formula	space group	case	theory	remark	result
rhombohedral LaAlO₃	R3̄c, no. 167	Ca(La) center, lowest-energy configuration for each charge state	DD-r2SCAN	not checked against measurements	(+/0) charge transition level above the VBM 0.53 eV
HfSiO₄	I4₁/amd, no. 141	Gd(Si) center	r2SCAN with HSE06 band edges	this method missed its lab check	lowest stable charge state -1 e
pristine (0001) facet of β-phase Si₃N₄	-	F atom (in C4F5; bonded to C; F-C 1.29 Å; one of 3 alike) of reacted octafluorocyclobutane (split into C4F5 (on N and Si) and 3 × F (on Si)), adsorption density 0.67 nm⁻²	r2SCAN ΔSCF on r2SCAN+rVV10 geometries	its lab check passed, but had no case like this; the surface is metastable, as it has a lower form; other products may be lower	F 1s core ionization energy (relative to the vacuum level of the surface with no adsorbate, calibrated using one experimental peak) 694.00 eV
θ-CuAl₂ (112)[11̄0] STGB with interstitial N	-	areal solute density 1.21 atoms/nm²	r2SCAN + Landauer transport	this method missed its lab check on pure metals' clean boundaries; may include another fault beside the boundary; a lower structure may exist; may not be converged	ΔRA relative to the clean boundary 0.153 fΩ m²; AR 0.741 fΩ m²; mean electron reflectivity 42.4 %; areal Landauer conductance 0.5728 ×10¹⁵ S/m²
rutile SnO₂	-	Mo(Sn) center, net spin moment: 0 μB for charge +2, 1 μB for charge +1	DD-r2SCAN	-	configuration coordinate displacement ΔQ for the +2/+1 transition 1.92 amu^½ Å; maximum displacement of any atom between the q = +2 and q = +1 geometries 0.10 Å
ordered In₀.₂₅Al₀.₇₅P	P4̄3m, no. 215	Ca(In) center, ordered compound, μi set to the pure elements	rev-vdW-DF2 with HSE06 band edges	not checked against measurements	midgap formation energy -0.04 eV; favored charge state for the Fermi level at the gap center -1 e
*H₂O + *F → *HF + *OH on Rh(100)	-	-	RPBE//rev-vdW-DF2	a lower minimum lies just before the saddle; no saddle was found on the path; the top lies below the separated reactants or products	forward barrier on the proposed reaction coordinate, measured from the reactants adsorbed apart from each other 0.03 eV
Al₇BN₈	Cm, no. 8	Re(Al) center, ordered alloy, Wyckoff position 4b, coordinated by 4 N at an average distance of 1.90 Å	r²SCAN	the spin is unsure	unpaired-electron count n_unp at a net charge of +4 0.0; unpaired-electron count n_unp at a net charge of +3 1; unpaired-electron count n_unp at a net charge of +2 2; unpaired-electron count n_unp at a net charge of +1 1; unpaired-electron count n_unp at a net charge of -1 3; local magnetic moment on the Re atom in charge state +3, within its PAW sphere 0.74 μ_B
Ir(C2H4)2Cp adsorbed on Ir(111) precovered with 1.9 (Cp) per nm²	-	1.61 nm² cell	r2SCAN+rVV10//rev-vdW-DF2	the same calculation in rev-vdW-DF2 missed its lab check on clean surfaces; the layer has a lower arrangement that the search missed	formation energy (against Ir(C2H4)2Cp(g)) -1.23 eV
(0001) surface of titanium carrying 3.4 Cl per nm² on the terrace	-	etch step *TiCl3 + *Cl → TiCl4(g) (the Ti is an adatom, and takes Cl from the terrace), in-plane supercell area: 1.19 nm2	r2SCAN+rVV10	not checked against measurements; r2SCAN+rVV10's magnetism here may be an artefact; the products lie above the transition state; the saddle covers only part of the step	activation energy barrier 0.29 eV; overall energy barrier, desorption included (largest energy rise from any state to any later state) 5.43 eV
amorphous indium gallium zinc oxide with an atomic ratio of In:Ga:Zn = 3:2:1	-	O atom (bonded to 3 In and 1 Zn; 2.42 Å from the defect) at an O vacancy (charge +2; the missing O was bonded to 1 In, 1 Ga and 2 Zn; nearest metals Ga at 2.3 Å, Zn at 2.3 Å, Zn at 2.5 Å, In at 2.6 Å and Zn at 3.1 Å)	HSE06 on r2SCAN geometries	such values missed their lab check; a learned potential made the glass	electric quadrupole coupling constant C_Q of the O-17 nucleus 6.03 MHz
TiN	Fm-3m	dissolved Os, rich limits set by the pure elements or spontaneous vacancies, ignoring other compounds	optB86b-vdW on r2SCAN geometries	not checked against measurements	activation energy for interstitial diffusion at equilibrium under Ti-rich conditions, referenced to the most stable site 6.83 eV; activation energy for interstitial diffusion at equilibrium under N-rich conditions, referenced to the most stable site 9.35 eV